Computed values

* Pb3Be3S2Se4 in Cm, -1.5% uniaxial strain along [010]: r2SCAN meta-GGA lowest photon energy hν with α ≥ 10 μm⁻¹ 2.435 eV, power reflection coefficient at 589 nm 28.84 %, optical constant n at 589 nm 3.264, imaginary part of the refractive index at 589 nm 0.405, optical constant n at 193 nm 1.820, imaginary part of the refractive index at 193 nm 1.935